Simulation summary

Calculations on intermetallic MgAu₂Zn₅ (Immm) with r2SCAN meta-GGA yield an ε_2 at 3 eV excluding the intraband (Drude) term of 9.4 and an ε_2 at 5 eV excluding the intraband (Drude) term of 2.3. Calculations on intermetallic Co₂CuGa₃ (P4/mmm) with r2SCAN meta-GGA yield an ε_2 at 0.5 eV excluding the intraband (Drude) term of 41, an ε_2 at 0.75 eV excluding the intraband (Drude) term of 38, an ε_2 at 1 eV excluding the intraband (Drude) term of 26, an ε_2 at 1.25 eV excluding the intraband (Drude) term of 26, an ε_2 at 1.5 eV excluding the intraband (Drude) term of 21 and an ε_2 at 2 eV excluding the intraband (Drude) term of 17. Calculations on the mercury uranium fluoride Hg₂UF₆ (P-31m) with r2SCAN+rVV10 yield an ε_2 at 0.5 eV excluding the intraband (Drude) term of 0.04, an ε_2 at 0.75 eV excluding the intraband (Drude) term of 0.01, an ε_2 at 1 eV excluding the intraband (Drude) term of 0.00, an ε_2 at 1.25 eV excluding the intraband (Drude) term of 0.00, an ε_2 at 1.5 eV excluding the intraband (Drude) term of 0.00 and an ε_2 at 2 eV excluding the intraband (Drude) term of 0.04. With r2SCAN+rVV10, we obtain for the mercury gallium iodide Hg₃Ga₂I₂ (P2/m) an ε_2 at 3 eV excluding the intraband (Drude) term of 9.8 and an ε_2 at 5 eV excluding the intraband (Drude) term of 7.2. Calculations on La₂GeSi₃ (Imm2) with r2SCAN meta-GGA yield an ε_2 at 0.5 eV excluding the intraband (Drude) term of 73, an ε_2 at 0.75 eV excluding the intraband (Drude) term of 48, an ε_2 at 1 eV excluding the intraband (Drude) term of 30, an ε_2 at 1.25 eV excluding the intraband (Drude) term of 25, an ε_2 at 1.5 eV excluding the intraband (Drude) term of 22 and an ε_2 at 2 eV excluding the intraband (Drude) term of 16. Calculations on the lanthanum gold nitride La₃AuN (Ima2) with r2SCAN+rVV10 yield an ε_2 at 3 eV excluding the intraband (Drude) term of 6.0 and an ε_2 at 5 eV excluding the intraband (Drude) term of 6.9. Calculations on the nickel silver antimonide NiAgSb₄ (P2₁/c) with r2SCAN meta-GGA yield an ε_2 at 0.5 eV excluding the intraband (Drude) term of 67, an ε_2 at 0.75 eV excluding the intraband (Drude) term of 60, an ε_2 at 1 eV excluding the intraband (Drude) term of 52, an ε_2 at 1.25 eV excluding the intraband (Drude) term of 46, an ε_2 at 1.5 eV excluding the intraband (Drude) term of 43 and an ε_2 at 2 eV excluding the intraband (Drude) term of 33. Calculations on intermetallic SrScIn₂ (P4/mmm) with r2SCAN meta-GGA yield an ε_2 at 0.5 eV excluding the intraband (Drude) term of 31, an ε_2 at 0.75 eV excluding the intraband (Drude) term of 17, an ε_2 at 1 eV excluding the intraband (Drude) term of 20, an ε_2 at 1.25 eV excluding the intraband (Drude) term of 25, an ε_2 at 1.5 eV excluding the intraband (Drude) term of 23 and an ε_2 at 2 eV excluding the intraband (Drude) term of 22. Calculations on Zr₂NiPdCu₂Ga₂ (P-4m2) with r2SCAN meta-GGA yield an ε_2 at 0.5 eV excluding the intraband (Drude) term of 13, an ε_2 at 0.75 eV excluding the intraband (Drude) term of 34, an ε_2 at 1 eV excluding the intraband (Drude) term of 35, an ε_2 at 1.25 eV excluding the intraband (Drude) term of 28, an ε_2 at 1.5 eV excluding the intraband (Drude) term of 22 and an ε_2 at 2 eV excluding the intraband (Drude) term of 16. With r2SCAN meta-GGA, we obtain for intermetallic La₃Ag₂Au (P4/mmm) an ε_2 at 3 eV excluding the intraband (Drude) term of 5.9 and an ε_2 at 5 eV excluding the intraband (Drude) term of 8.2. Calculations on TlMo6S8 (R-3) with r2SCAN meta-GGA yield an ε_2 at 3 eV excluding the intraband (Drude) term of 14 and an ε_2 at 5 eV excluding the intraband (Drude) term of 11. Calculations on intermetallic ScNiAl₃ (P2₁/m) with r2SCAN meta-GGA yield an ε_2 at 0.5 eV excluding the intraband (Drude) term of 56, an ε_2 at 0.75 eV excluding the intraband (Drude) term of 35, an ε_2 at 1 eV excluding the intraband (Drude) term of 24, an ε_2 at 1.25 eV excluding the intraband (Drude) term of 22, an ε_2 at 1.5 eV excluding the intraband (Drude) term of 24 and an ε_2 at 2 eV excluding the intraband (Drude) term of 20. With r2SCAN meta-GGA, we obtain for AuInSn (P42/mmc) an ε_2 at 0.5 eV excluding the intraband (Drude) term of 63, an ε_2 at 0.75 eV excluding the intraband (Drude) term of 44, an ε_2 at 1 eV excluding the intraband (Drude) term of 40, an ε_2 at 1.25 eV excluding the intraband (Drude) term of 47, an ε_2 at 1.5 eV excluding the intraband (Drude) term of 38 and an ε_2 at 2 eV excluding the intraband (Drude) term of 26. With r2SCAN meta-GGA, we obtain for Pd2Te2Se (P21/m) an ε_2 at 3 eV excluding the intraband (Drude) term of 8.0 and an ε_2 at 5 eV excluding the intraband (Drude) term of 4.5. With r2SCAN meta-GGA, we obtain for intermetallic BaMg₃Ag (P2₁/m) an ε_2 at 3 eV excluding the intraband (Drude) term of 6.3 and an ε_2 at 5 eV excluding the intraband (Drude) term of 1.8. With r2SCAN meta-GGA, we obtain for CaNiGe₂Si (I4mm) an ε_2 at 0.5 eV excluding the intraband (Drude) term of 52, an ε_2 at 0.75 eV excluding the intraband (Drude) term of 34, an ε_2 at 1 eV excluding the intraband (Drude) term of 47, an ε_2 at 1.25 eV excluding the intraband (Drude) term of 24, an ε_2 at 1.5 eV excluding the intraband (Drude) term of 17 and an ε_2 at 2 eV excluding the intraband (Drude) term of 16.